{"formula": "molybdenum thermal ALD on the Mo(110) surface by alternating Mo(C6H6)2 and CH3CH2OH pulses", "case": "doses: 10 Pa for 2 s then 100 Pa for 10 s, with 5 s purges", "xc": "a mean-field microkinetic model on optB88-vdW//rev-vdW-DF2 (worse than guessing on published processes)", "remark": "this model missed its lab check; the model has no sink for the precursor's carbon, so any that stays limits growth; no growth of Mo, with solid C favoured; that may be false, as this functional puts deposition too far uphill", "net growth per cycle (GPC) of Mo at 200 °C [atoms/nm²]": 0.00, "net growth per cycle (GPC) of Mo at 300 °C [atoms/nm²]": 0.00}